When Mn diffusion via vacancies in Ti2CN (I4_1/amd, #141) (ordered compound, not a random alloy, X_Ti–V_Ti pair (X = migrating atom)) is calculated with RPBE on r2SCAN geometries, the magnetic moment of Mn (at the transition state) is 2.11 μB.